| formula | symmetry | functional | result |
|---|---|---|---|
| NaTaO3 (sodium tantalum oxide) | R-3, No. 148 | RPBE | mean electron mass 2.21 electron masses |
| Zn2V2SiO7 | P-421m | PBE+U | volume 13 Å³ per atom |